Calculated properties

When Ca$_2$Li$_3$ in No. 164 is calculated with GGA-PBEsol, the B$_0$ is 14 GPa.
We ran GGA-PBEsol on K$_2$ZnSnTe$_4$ in No. 121 and found that its B$_0$ is 20 GPa.
We ran PET-OMat-S (machine-learned potential) on HfRuVN3 in Imm2 (remark: doubtful: the cell is unstable against strain in DFT) and found that its B$_0$ is 238 GPa.
When SrGdAu$_2$Ga$_2$ in No. 164 is calculated with MACE-MPA-0 (machine-learned potential), the B$_0$ is 53 GPa.